- an N vacancy with added 2 F near the interface of Al2O3 on Al0.25Ga0.75N(0001), 1.5 Å into the Al0.25Ga0.75N from interface 1, the Ga face, (0001), of Al0.25Ga0.75N against Al2O3: DFT-r2SCAN (remark: one site in one model; the defect moves or rebonds away from this site; includes a wider rearrangement of the stack; not checked against measurements) binding energy (positive if bound) relative to 2 separate atoms of interstitial F 5.1 Å into the Al0.25Ga0.75N (Fermi level at mid-gap of Al0.25Ga0.75N) 6.66 eV